DFT results

According to MACE-MPA-0 (machine-learned potential), TaZr3Si4 (Pm, No. 6) has a cell volume per atom of 17.0 Å3/atom. According to LDA, Bi2InSbS2Te4 (Pm, No. 6) has a Hill shear modulus of 18.86 GPa, a VRH-averaged elastic modulus E of 48.39 GPa, a maximum zone-centre vibrational frequency of the computational cell of 206.8 cm⁻¹ and a Hill-averaged Poisson ratio of 0.283. At the LAK level, IrMoO5 (Amm2) (under +1.2% of biaxial strain in the (001) plane (on the ordered crystal's own axes)) shows a density of states N(E) averaged over approximately EF ± 0.4 eV of 0.282 states/eV per atom. According to GGA-PBEsol, an As-for-Se substitution (As_Se) (site 2 of 2) in SnGe4Se2Te3 (Cm, No. 8) (on 1 of 6 sublattice sites) has a lattice parameter along the a axis of 7.262 Å, a b-axis length of 4.098 Å, a cell length c of 16.93 Å, a ⟨d⟩ from the doped site to its 6 NNs of 2.739 Å and a per-atom volume change ΔV/V0 of -1.422 %.